Simulation summary

a mean-field microkinetic model on r2SCAN+rVV10//rev-vdW-DF2 (worse than guessing on published processes) gives thermal ALD of Ru on Ru(0001) using Ru(CH₂CHCHCH₂)(CO)₃ and H₂O (doses: 10 Pa for 2 s then 100 Pa for 10 s, with 5 s purges) (remark: this model missed its lab check; the precursor already loosens a ligand as it lands; the model has no sink for the precursor's carbon, so any that stays limits growth; no growth of Ru, with solid C favoured; that may be false, as this functional puts deposition too far uphill; not yet steady) a net Ru atom uptake per ALD cycle at 100 °C of 0.00 atoms/nm².